DFT results

Si(111), with one H on each top Si atom, recoil ejection of SiH from the surface, kick along the outward normal to the group SiH as a whole, which has 3 Si-Si bonds to the surface and whose Si lies 1.50 Å below the highest atom, 1.15 nm² cell at 0 K, one trajectory after a recoil of 8.74 eV by r2SCAN molecular dynamics => backward pull on the SiH unit 110.43 fs into the trajectory 0.00 eV/Å